Relaxed structures from a DFT study of C on O's site next to interstitial H in Ga2O3 (C2/m)

They can include metastable forms and reference structures, such as a clean host or a free molecule. Learned potentials proposed many of the starting structures, and made any amorphous part.

A periodic cell (CGa68HO101, charge +1), relaxed in HSE06:
171
Lattice="-3.3507 -4.5598 -11.2842 -1.3888 -12.1593 5.641 -10.8679 6.0797 -5.6454" pbc="T T T"
Ga -13.54 -1.507 -15.262
Ga -13.56 1.512 -15.26
O -13.083 -4.544 -13.495
O -13.073 -1.512 -13.493
O -13.067 1.525 -13.494
Ga -10.173 -3.046 -12.95
Ga -10.175 -0.013 -12.954
O -9.182 -4.564 -12.672
O -9.188 -1.53 -12.656
Ga -13.424 -6.064 -12.324
Ga -13.406 -3.031 -12.335
Ga -13.376 0.013 -12.326
O -11.528 -6.073 -11.658
O -5.384 -4.546 -11.653
O -11.515 -3.046 -11.652
O -11.507 -0.014 -11.649
O -7.428 -6.074 -11.055
O -13.579 -7.598 -10.924
O -13.578 -4.555 -10.934
O -7.443 -3.045 -10.916
O -13.572 -1.532 -10.931
Ga -11.662 -1.545 -10.255
Ga -11.708 -10.659 -10.234
Ga -11.714 -7.627 -10.244
Ga -5.611 -5.981 -10.249
Ga -11.678 -4.58 -10.25
Ga -5.552 -2.987 -10.245
Ga -11.659 1.518 -10.239
O -9.817 -7.68 -10.026
O -9.763 -4.609 -9.916
O -9.752 -1.559 -9.892
O -9.756 1.508 -9.91
Ga -8.802 -6.165 -9.762
O -3.728 -6.096 -9.839
Ga -8.802 -9.165 -9.635
Ga -8.769 -3.092 -9.596
Ga -8.779 -0.023 -9.631
O -12.042 -12.177 -9.079
O -12.036 -9.142 -9.076
O -12.019 -6.096 -9.087
O -5.867 -4.471 -9.071
O -12.009 -3.063 -9.087
O -5.904 -1.487 -9.069
O -12.008 -0.021 -9.104
O -12 3.032 -9.062
O -6.415 -7.142 -8.693
C -7.702 -6.54 -8.214
O -8.312 -12.208 -7.854
O -8.302 -9.269 -7.881
H -7.43 -5.55 -7.852
O -8.336 -3.075 -7.799
O -8.342 0.009 -7.849
Ga -5.443 -13.667 -7.299
Ga -5.467 -10.617 -7.331
Ga -11.535 -9.13 -7.311
Ga -11.544 -6.113 -7.318
Ga -5.404 -4.501 -7.29
Ga -11.548 -3.073 -7.319
Ga -5.43 -1.49 -7.3
Ga -11.533 -0.036 -7.35
Ga -11.576 3.033 -7.278
O -4.47 -9.083 -7.083
O -10.514 -7.612 -7.073
Ga -5.412 -7.538 -7.134
O -10.512 -4.599 -7.063
O -4.466 -12.135 -7.034
O -10.575 -10.662 -7.015
O -4.423 -6.023 -6.967
O -4.424 -2.994 -6.995
O -10.563 -1.551 -7.014
O -10.607 1.503 -6.981
O -10.604 4.554 -6.978
Ga -8.577 -7.678 -6.792
Ga -8.672 -13.704 -6.686
Ga -8.664 -10.698 -6.683
Ga -2.506 -3.029 -6.691
Ga -8.655 -1.483 -6.689
Ga -8.679 1.529 -6.689
Ga -8.718 -4.401 -6.442
O -6.779 -13.68 -6
O -6.769 -10.653 -6
O -12.876 -9.12 -6.005
O -12.874 -6.082 -6.017
O -6.772 -4.521 -5.991
O -6.78 -1.507 -6.003
O -6.791 1.523 -6.006
O -6.721 -7.623 -5.853
O -8.827 -12.168 -5.282
O -8.815 -9.116 -5.303
O -8.813 -6.017 -5.33
O -2.673 -4.55 -5.27
O -2.667 -1.515 -5.288
O -8.85 0.019 -5.276
O -8.861 3.034 -5.275
O -8.837 -2.967 -5.202
Ga -6.933 -12.142 -4.596
Ga -6.948 -9.116 -4.554
Ga -13.047 -7.61 -4.595
Ga -6.936 -6.088 -4.55
Ga -6.898 -3.016 -4.556
Ga -6.942 0.011 -4.595
Ga -6.956 3.033 -4.593
O -5.032 -15.19 -4.271
O -5.026 -12.162 -4.265
O -5.024 -9.128 -4.262
O -11.132 -7.6 -4.301
O -11.133 -4.548 -4.308
O -5.002 -3.042 -4.267
O -11.179 -1.495 -4.277
O -5.024 -0.008 -4.277
O -5.017 -6.077 -4.237
O -11.229 1.547 -4.229
Ga -4.039 -13.68 -3.972
Ga -4.039 -10.646 -3.978
Ga -10.152 -9.126 -4
Ga -4.034 -7.61 -3.978
Ga -10.157 -6.078 -4.002
Ga -4.013 -4.562 -3.976
Ga -4.015 -1.517 -4.007
Ga -10.191 0.024 -3.98
Ga -10.212 -3.009 -3.931
O -7.293 -10.634 -3.425
O -7.331 -7.589 -3.39
O -7.286 -4.551 -3.432
O -7.278 -1.505 -3.437
O -7.291 1.517 -3.437
O -3.561 -13.674 -2.206
O -3.57 -10.643 -2.207
O -9.746 -9.121 -2.209
O -3.58 -7.615 -2.207
O -9.746 -6.082 -2.217
O -3.56 -4.563 -2.193
O -9.727 -3.028 -2.184
O -3.522 -1.534 -2.248
O -3.574 1.511 -2.218
Ga -6.825 -10.631 -1.651
Ga -6.836 -1.514 -1.663
Ga -6.84 -7.599 -1.631
Ga -6.846 -4.556 -1.649
O -5.824 -12.141 -1.366
O -5.835 -9.113 -1.368
O -5.846 -6.073 -1.368
O -11.973 -4.55 -1.382
O -5.838 -3.038 -1.41
Ga -3.905 -12.16 -1.052
Ga -3.922 -9.136 -1.051
Ga -10.072 -7.6 -1.055
Ga -3.952 -6.107 -1.08
Ga -3.932 -3.031 -1.079
Ga -3.916 -0.006 -1.094
Ga -10.074 -4.567 -1.046
O -2.018 -9.141 -0.372
O -8.195 -7.612 -0.356
O -2.034 -6.134 -0.425
O -8.204 -4.591 -0.378
O -2.032 -3.065 -0.251
O -4.074 -10.645 0.359
O -4.086 -7.611 0.358
O -10.256 -6.102 0.366
O -4.071 -4.557 0.374
Ga -2.177 -4.712 0.856
Ga -2.186 -10.656 1.036
Ga -2.215 -7.644 1.043
O -6.438 -6.121 1.346
O -6.427 -9.137 1.361
Ga -5.427 -10.646 1.647
Ga -5.436 -7.623 1.662
O -2.511 -12.165 2.196
O -2.527 -9.139 2.203
O -2.542 -6.07 2.162
Ga -2.082 -12.154 3.974

A periodic cell (CGa68HO101, net moment 1 μB), relaxed in HSE06:
171
Lattice="-3.3507 -4.5598 -11.2842 -1.3888 -12.1593 5.641 -10.8679 6.0797 -5.6454" pbc="T T T"
Ga -13.511 -1.509 -15.257
Ga -13.517 1.52 -15.278
O -13.038 -4.557 -13.484
O -13.041 -1.523 -13.485
O -13.049 1.517 -13.505
Ga -10.173 -0.006 -12.954
Ga -10.178 -3.036 -12.945
O -9.185 -1.521 -12.657
O -9.191 -4.553 -12.639
Ga -13.409 -6.089 -12.366
Ga -13.388 -3.044 -12.326
Ga -13.378 -0.003 -12.333
O -11.523 -6.092 -11.644
O -5.39 -4.564 -11.649
O -11.507 -3.043 -11.626
O -11.503 -0.001 -11.642
O -13.572 -7.593 -10.942
O -7.447 -6.077 -10.92
O -13.553 -4.568 -10.912
O -7.443 -3.047 -10.921
O -13.544 -1.537 -10.91
Ga -11.685 -10.636 -10.259
Ga -11.685 -7.597 -10.264
Ga -5.554 -6.079 -10.242
Ga -11.682 -4.559 -10.249
Ga -5.561 -3.045 -10.241
Ga -11.671 -1.528 -10.219
Ga -11.667 1.507 -10.244
O -9.787 -7.603 -9.892
O -3.638 -6.077 -9.924
O -9.787 -4.568 -9.892
O -9.766 -1.534 -9.909
O -9.749 1.501 -9.904
Ga -8.783 -9.118 -9.637
Ga -8.794 -6.083 -9.639
Ga -8.786 -3.057 -9.629
Ga -8.769 -0.03 -9.616
O -12.026 -12.148 -9.087
O -12.034 -9.104 -9.097
O -5.907 -7.589 -9.077
O -5.906 -4.567 -9.079
O -5.907 -1.529 -9.082
O -12.008 -0.005 -9.072
O -11.995 3.035 -9.084
O -11.967 -6.063 -9.044
O -11.964 -3.075 -9.027
O -8.333 -12.153 -7.85
O -8.355 -9.105 -7.852
O -8.464 -6.046 -7.83
O -8.424 -3.084 -7.83
O -8.32 -0.007 -7.839
Ga -5.451 -13.667 -7.314
Ga -5.435 -10.637 -7.311
Ga -11.606 -9.156 -7.332
Ga -5.392 -7.611 -7.319
Ga -11.658 -6.104 -7.27
Ga -5.404 -4.575 -7.317
Ga -5.435 -1.523 -7.31
Ga -11.565 0.013 -7.291
Ga -11.564 3.04 -7.297
Ga -11.623 -2.98 -7.245
O -10.562 4.559 -7.061
O -4.452 -12.156 -7.011
O -10.582 -10.637 -7.017
O -4.422 -9.133 -7.018
O -4.413 -6.089 -7.027
O -4.447 -3.046 -7.033
O -10.573 -1.51 -6.987
O -10.569 1.527 -7.013
O -10.631 -7.611 -6.864
Ga -8.664 -13.678 -6.696
Ga -8.663 -10.642 -6.697
Ga -8.6 -7.599 -6.698
Ga -2.551 -3.054 -6.704
Ga -8.652 -1.52 -6.676
Ga -8.668 1.511 -6.662
Ga -8.571 -4.556 -6.616
O -10.785 -4.566 -6.407
O -13.01 -6.242 -6.053
O -6.779 -13.682 -6.007
O -6.776 -10.64 -6.013
O -12.919 -9.135 -6.006
O -6.738 -7.618 -6.03
O -6.731 -4.573 -6.011
O -6.761 -1.506 -6.01
O -6.781 1.53 -5.999
H -10.9 -7.658 -5.436
O -8.829 -12.163 -5.284
O -8.807 -9.126 -5.289
O -8.742 -6.129 -5.294
O -2.693 -4.569 -5.283
O -8.761 -3 -5.291
O -2.776 -1.559 -5.281
O -8.825 0.013 -5.271
O -8.828 3.053 -5.279
C -11.128 -4.559 -4.872
Ga -6.948 -12.164 -4.6
Ga -6.911 -9.131 -4.61
Ga -13.214 -7.616 -4.599
Ga -6.9 -6.094 -4.583
Ga -6.933 -3.024 -4.574
Ga -6.941 0.014 -4.592
Ga -6.941 3.045 -4.592
O -11.071 -7.665 -4.421
O -5.034 -15.211 -4.318
O -5.041 -12.159 -4.272
O -5.017 -9.129 -4.278
O -5.011 -6.079 -4.289
O -5.041 -3.053 -4.265
O -11.182 -1.458 -4.262
O -5.036 0.022 -4.269
O -11.161 1.542 -4.263
Ga -10.227 -3.03 -4.064
Ga -4.059 -13.688 -4.008
Ga -4.035 -10.65 -3.982
Ga -4.037 -7.603 -3.992
Ga -10.129 -5.977 -4.021
Ga -4.029 -4.559 -3.984
Ga -4.095 -1.517 -3.967
Ga -10.168 0.026 -3.971
Ga -10.069 -9.215 -3.94
O -7.304 -10.638 -3.445
O -7.258 -7.616 -3.445
O -7.282 -4.567 -3.447
O -7.261 -1.503 -3.43
O -7.291 1.531 -3.432
O -9.751 -3.041 -2.267
O -3.622 -13.7 -2.233
O -3.577 -10.641 -2.206
O -9.698 -9.119 -2.183
O -3.614 -7.579 -2.221
O -9.743 -6.085 -2.249
O -3.584 -4.549 -2.21
O -3.594 -1.517 -2.206
O -3.578 1.521 -2.206
Ga -6.847 -10.636 -1.67
Ga -6.82 -7.595 -1.666
Ga -6.827 -4.552 -1.674
Ga -6.824 -1.512 -1.655
O -11.96 -4.557 -1.476
O -5.852 -12.151 -1.384
O -5.847 -9.125 -1.373
O -5.845 -6.069 -1.38
O -5.844 -3.035 -1.365
Ga -3.964 -12.169 -1.079
Ga -3.95 -9.099 -1.063
Ga -3.933 -6.068 -1.051
Ga -10.055 -4.548 -1.085
Ga -10.054 -7.59 -1.04
Ga -3.93 -3.037 -1.048
Ga -3.928 0.004 -1.05
O -2.132 -8.979 -0.407
O -8.169 -7.584 -0.375
O -2.049 -6.042 -0.364
O -8.18 -4.553 -0.387
O -2.039 -3.026 -0.364
O -10.223 -6.069 0.333
O -4.07 -10.644 0.363
O -4.124 -7.557 0.359
O -4.097 -4.539 0.355
Ga -2.226 -7.573 1.045
Ga -2.205 -4.549 1.044
Ga -2.217 -10.629 1.063
O -6.42 -9.115 1.371
O -6.437 -6.067 1.373
Ga -5.418 -10.627 1.658
Ga -5.444 -7.587 1.66
O -2.544 -12.193 2.204
O -2.576 -9.096 2.205
O -2.571 -6.056 2.208
Ga -2.094 -12.166 3.982

A periodic cell (CGa68HO101, charge +1), relaxed in HSE06:
171
Lattice="-3.3507 -4.5598 -11.2842 -1.3888 -12.1593 5.641 -10.8679 6.0797 -5.6454" pbc="T T T"
Ga -13.539 -1.507 -15.265
Ga -13.559 1.512 -15.264
O -13.082 -4.544 -13.498
O -13.073 -1.511 -13.496
O -13.067 1.526 -13.497
Ga -10.173 -3.046 -12.953
Ga -10.175 -0.013 -12.957
O -9.181 -4.564 -12.675
O -9.188 -1.53 -12.659
Ga -13.423 -6.064 -12.327
Ga -13.405 -3.031 -12.339
Ga -13.376 0.013 -12.33
O -11.528 -6.073 -11.661
O -5.384 -4.545 -11.656
O -11.514 -3.045 -11.656
O -11.507 -0.014 -11.652
O -7.428 -6.074 -11.059
O -13.578 -7.598 -10.927
O -13.577 -4.554 -10.938
O -7.443 -3.045 -10.919
O -13.571 -1.532 -10.934
Ga -5.61 -5.98 -10.252
Ga -11.678 -4.58 -10.253
Ga -11.661 -1.544 -10.258
Ga -11.708 -10.659 -10.237
Ga -11.713 -7.627 -10.247
Ga -5.552 -2.987 -10.248
Ga -11.659 1.518 -10.242
O -9.817 -7.68 -10.029
O -9.763 -4.608 -9.919
O -9.752 -1.558 -9.895
O -9.755 1.508 -9.913
Ga -8.801 -6.164 -9.765
O -3.728 -6.096 -9.842
Ga -8.802 -9.165 -9.638
Ga -8.769 -3.091 -9.599
Ga -8.779 -0.022 -9.634
O -12.042 -12.176 -9.082
O -12.036 -9.142 -9.079
O -12.019 -6.096 -9.09
O -5.867 -4.471 -9.074
O -12.008 -3.063 -9.091
O -5.904 -1.487 -9.072
O -12.008 -0.021 -9.108
O -11.999 3.033 -9.065
O -6.414 -7.142 -8.696
C -7.701 -6.54 -8.217
O -8.311 -12.208 -7.857
O -8.302 -9.269 -7.884
H -7.429 -5.551 -7.854
O -8.341 0.009 -7.852
O -8.336 -3.074 -7.802
Ga -11.532 -0.036 -7.353
Ga -5.443 -13.667 -7.302
Ga -5.466 -10.617 -7.335
Ga -11.534 -9.13 -7.314
Ga -11.544 -6.113 -7.322
Ga -5.404 -4.501 -7.293
Ga -11.547 -3.073 -7.322
Ga -5.43 -1.489 -7.303
Ga -11.576 3.034 -7.281
O -4.47 -9.083 -7.086
O -10.513 -7.612 -7.076
Ga -5.412 -7.538 -7.138
O -10.512 -4.599 -7.066
O -4.466 -12.134 -7.037
O -10.574 -10.662 -7.018
O -4.423 -6.023 -6.97
O -4.423 -2.994 -6.999
O -10.563 -1.551 -7.017
O -10.607 1.504 -6.984
O -10.604 4.555 -6.981
Ga -8.576 -7.678 -6.795
Ga -8.672 -13.704 -6.689
Ga -8.663 -10.698 -6.687
Ga -2.505 -3.028 -6.694
Ga -8.654 -1.483 -6.692
Ga -8.679 1.53 -6.692
Ga -8.718 -4.4 -6.445
O -6.778 -13.68 -6.003
O -6.768 -10.653 -6.003
O -12.876 -9.119 -6.009
O -12.873 -6.081 -6.021
O -6.772 -4.52 -5.994
O -12.885 -3.061 -6.021
O -6.78 -1.506 -6.006
O -6.79 1.523 -6.009
O -6.72 -7.623 -5.856
O -8.826 -12.168 -5.286
O -8.814 -9.116 -5.306
O -8.812 -6.016 -5.333
O -2.672 -4.55 -5.273
O -2.667 -1.515 -5.292
O -8.85 0.02 -5.279
O -8.861 3.034 -5.279
O -8.837 -2.967 -5.205
Ga -6.932 -12.142 -4.599
Ga -6.948 -9.116 -4.557
Ga -13.046 -7.609 -4.598
Ga -6.936 -6.087 -4.553
Ga -6.898 -3.015 -4.559
Ga -6.941 0.012 -4.598
Ga -6.955 3.034 -4.596
O -5.031 -15.19 -4.274
O -5.026 -12.162 -4.268
O -5.023 -9.127 -4.265
O -11.132 -7.6 -4.304
O -11.132 -4.548 -4.311
O -5.002 -3.042 -4.27
O -11.178 -1.495 -4.28
O -5.024 -0.007 -4.28
O -5.017 -6.076 -4.24
O -11.228 1.548 -4.232
Ga -4.039 -13.68 -3.975
Ga -4.038 -10.645 -3.981
Ga -10.152 -9.125 -4.003
Ga -4.034 -7.61 -3.981
Ga -10.157 -6.078 -4.005
Ga -4.013 -4.562 -3.979
Ga -4.015 -1.516 -4.01
Ga -10.191 0.024 -3.983
Ga -10.212 -3.008 -3.934
O -7.292 -10.633 -3.428
O -7.33 -7.589 -3.393
O -7.285 -4.551 -3.435
O -7.278 -1.504 -3.44
O -7.291 1.517 -3.44
O -3.522 -1.534 -2.251
O -3.56 -13.673 -2.21
O -3.569 -10.643 -2.21
O -9.746 -9.12 -2.212
O -3.58 -7.615 -2.211
O -9.745 -6.081 -2.22
O -3.56 -4.562 -2.196
O -9.727 -3.027 -2.187
O -3.573 1.511 -2.222
Ga -6.825 -10.63 -1.654
Ga -6.845 -4.555 -1.652
Ga -6.835 -1.514 -1.666
Ga -6.839 -7.598 -1.634
O -5.823 -12.14 -1.369
O -5.835 -9.112 -1.371
O -5.846 -6.073 -1.371
O -11.972 -4.55 -1.385
O -5.837 -3.038 -1.414
Ga -3.905 -12.159 -1.055
Ga -3.922 -9.135 -1.055
Ga -10.071 -7.6 -1.058
Ga -3.951 -6.106 -1.083
Ga -3.931 -3.03 -1.082
Ga -3.915 -0.006 -1.098
Ga -10.073 -4.566 -1.049
O -8.195 -7.612 -0.359
O -2.034 -6.133 -0.429
O -8.203 -4.591 -0.381
O -2.032 -3.064 -0.254
O -4.074 -10.645 0.356
O -4.086 -7.61 0.355
O -10.255 -6.101 0.363
O -4.071 -4.556 0.37
Ga -2.176 -4.712 0.853
Ga -2.186 -10.655 1.033
Ga -2.214 -7.644 1.04
O -6.438 -6.121 1.343
O -6.427 -9.136 1.358
Ga -5.427 -10.646 1.644
Ga -5.436 -7.623 1.659
O -2.51 -12.165 2.193
O -2.527 -9.138 2.2
O -2.542 -6.07 2.159
Ga -2.082 -12.154 3.971

A periodic cell (CGa68HO101, charge -1), relaxed in HSE06:
171
Lattice="-3.3507 -4.5598 -11.2842 -1.3888 -12.1593 5.641 -10.8679 6.0797 -5.6454" pbc="T T T"
Ga -13.529 1.521 -15.265
O -13.064 -4.564 -13.504
O -13.079 -1.518 -13.499
O -13.074 1.52 -13.49
Ga -10.182 -3.048 -12.957
Ga -10.185 -0.011 -12.948
O -9.184 -4.563 -12.701
O -9.194 -1.53 -12.662
Ga -13.4 -6.087 -12.352
Ga -13.405 -3.042 -12.344
Ga -13.415 0.001 -12.331
O -11.529 -6.083 -11.676
O -11.534 -3.027 -11.672
O -11.529 -0.001 -11.654
O -5.382 -4.551 -11.649
O -7.433 -6.076 -10.978
O -13.568 -7.602 -10.933
O -13.566 -4.564 -10.932
O -7.44 -3.041 -10.922
O -13.58 -1.515 -10.926
Ga -11.691 -4.559 -10.252
Ga -11.69 -10.645 -10.238
Ga -11.691 -7.607 -10.247
Ga -5.555 -6.077 -10.243
Ga -5.544 -3.032 -10.242
Ga -11.691 -1.516 -10.249
Ga -11.688 1.524 -10.244
O -9.803 -7.621 -10.002
O -9.803 -4.54 -10.013
O -3.636 -6.08 -9.928
O -9.783 -1.516 -9.931
O -9.774 1.525 -9.918
Ga -8.806 -6.08 -9.651
Ga -8.798 -9.108 -9.623
Ga -8.802 -3.05 -9.633
Ga -8.793 -0.001 -9.628
O -12.032 -12.17 -9.08
O -12.042 -9.129 -9.083
O -5.824 -7.613 -9.08
O -12.025 -6.081 -9.091
O -5.825 -4.542 -9.081
O -12.04 -3.031 -9.092
O -5.878 -1.508 -9.086
O -12.03 0.006 -9.087
O -12.033 3.041 -9.087
H -7.108 -6.078 -7.976
O -8.326 -9.193 -7.86
C -8.183 -6.08 -7.87
O -8.327 -2.967 -7.872
O -8.332 0.018 -7.857
O -8.332 -12.179 -7.843
Ga -5.439 -10.649 -7.301
Ga -11.578 -9.13 -7.31
Ga -5.427 -7.612 -7.28
Ga -11.562 -6.08 -7.311
Ga -5.426 -4.542 -7.282
Ga -11.581 -3.031 -7.316
Ga -5.436 -1.507 -7.309
Ga -11.575 0.007 -7.313
Ga -11.571 3.042 -7.315
O -4.445 -12.167 -7.016
O -10.593 -10.652 -7.014
O -4.44 -9.137 -7.012
O -10.611 -7.615 -7.008
O -4.451 -6.077 -7.008
O -10.612 -4.544 -7.013
O -4.437 -3.018 -7.018
O -10.592 -1.51 -7.023
O -10.582 1.523 -7.027
O -10.583 4.557 -7.02
Ga -8.651 -4.56 -6.752
Ga -8.67 -13.691 -6.683
Ga -8.673 -10.654 -6.685
Ga -8.651 -7.596 -6.745
Ga -2.536 -3.035 -6.688
Ga -8.671 -1.507 -6.697
Ga -8.669 1.527 -6.701
O -6.775 -13.68 -6.007
O -6.772 -10.662 -6.001
O -12.917 -9.129 -6.007
O -12.907 -6.077 -6.006
O -6.772 -1.497 -6.013
O -6.778 1.526 -6.014
O -6.713 -7.649 -5.937
O -6.714 -4.51 -5.942
O -8.834 -12.165 -5.279
O -8.826 -9.124 -5.295
O -2.711 -4.558 -5.278
O -8.826 -3.041 -5.306
O -2.696 -1.511 -5.288
O -8.831 0.002 -5.294
O -8.835 3.036 -5.287
O -8.813 -6.085 -5.176
Ga -6.934 -12.151 -4.602
Ga -6.932 -9.108 -4.595
Ga -13.069 -7.597 -4.602
Ga -6.964 -6.078 -4.574
Ga -6.933 -3.05 -4.601
Ga -6.938 -0.004 -4.61
Ga -6.944 3.037 -4.601
O -5.017 -15.189 -4.279
O -5.018 -12.156 -4.268
O -11.171 -7.603 -4.259
O -11.168 -4.566 -4.26
O -5.017 -3.024 -4.26
O -11.153 -1.533 -4.279
O -5.025 0.007 -4.282
O -11.148 1.507 -4.289
O -5.014 -9.129 -4.245
O -5.035 -6.076 -4.242
Ga -4.032 -13.675 -3.981
Ga -4.025 -10.641 -3.975
Ga -10.164 -9.114 -3.999
Ga -4.048 -7.596 -3.972
Ga -10.172 -6.086 -3.961
Ga -4.05 -4.555 -3.973
Ga -10.158 -3.056 -4.005
Ga -4.032 -1.509 -3.987
Ga -10.168 -0.012 -3.994
Ga -10.181 3.036 -3.99
O -7.289 -1.521 -3.454
O -7.277 -10.635 -3.44
O -7.271 -7.611 -3.405
O -7.277 -4.546 -3.411
O -7.288 1.516 -3.45
O -3.573 -13.675 -2.208
O -3.571 -10.636 -2.199
O -9.72 -9.115 -2.215
O -3.585 -7.593 -2.195
O -9.733 -6.087 -2.183
O -3.58 -4.556 -2.199
O -9.72 -3.049 -2.222
O -3.555 -1.513 -2.225
O -3.583 1.517 -2.205
Ga -6.822 -10.633 -1.667
Ga -6.829 -1.522 -1.678
Ga -6.818 -7.597 -1.643
Ga -6.821 -4.553 -1.647
O -5.829 -12.15 -1.38
O -5.832 -9.12 -1.355
O -5.835 -6.075 -1.351
O -11.968 -4.562 -1.375
O -5.827 -3.032 -1.397
Ga -10.057 -4.563 -1.051
Ga -3.92 -3.026 -1.052
Ga -3.922 -0.009 -1.052
Ga -3.919 -12.156 -1.047
Ga -3.924 -9.114 -1.041
Ga -10.062 -7.604 -1.044
Ga -3.927 -6.07 -1.036
O -2.045 -9.109 -0.358
O -8.169 -7.607 -0.356
O -2.04 -6.078 -0.361
O -8.181 -4.575 -0.371
O -2.033 -3.043 -0.366
O -4.088 -10.635 0.366
O -4.092 -7.594 0.373
O -10.224 -6.088 0.368
O -4.088 -4.555 0.372
Ga -2.2 -10.641 1.045
Ga -2.199 -7.604 1.048
Ga -2.198 -4.564 1.046
O -6.421 -9.118 1.375
O -6.431 -6.083 1.37
Ga -5.429 -10.634 1.663
Ga -5.436 -7.594 1.669
O -2.548 -12.158 2.204
O -2.547 -9.121 2.206
O -2.527 -6.088 2.205
Ga -2.087 -12.161 3.976
Ga -2.086 -9.124 3.978
